Computed values

## monoclinic ZrO2 [P21/c], Ge on Zr's site next to interstitial F, charge 0, spin 1/2, about C1 symmetry, nucleus: Zr with 7 O at 2.08 to 2.36 Å and 1 F at 2.15 Å, 2.21 Å from the atom with the most spin
r2SCAN on HSE06 geometries results
remark: a lower, rearranged state exists; the sign means little, as η is near 1
quadrupole coupling eQVzz/h of ⁹¹Zr: -26.8 MHz